Computed values

* CrB-type NbB: DFT-r2SCAN ρ 7.54 g/cm3, energy relative to the most stable decomposition products -49 meV per atom, cohesion energy 7.14 eV per atom, Fermi-level density of states 0.23 per eV per atom [lab value: density = 7.5 g/cm³ (theoretical (X-ray) density)]
* Mg2ZnAs2 (P3m1): r²SCAN+rVV10 V/N 19.8 Å³ per atom
* AgCd2GaSe2S2 (Cm): derived from AMSET without the carriers' screening of phonons (r²SCAN's bands fitted to HSE06's, with spin-orbit coupling), and from the phonons' Boltzmann equation (r²SCAN+rVV10) peak p-type ZT at 600 K with the lattice thermal conductivity scaled from 300 K 0.443
* Ba2GeS4 (Pnma): DFT-r2SCAN shear modulus μ 12 GPa, Young's modulus (Y) 32 GPa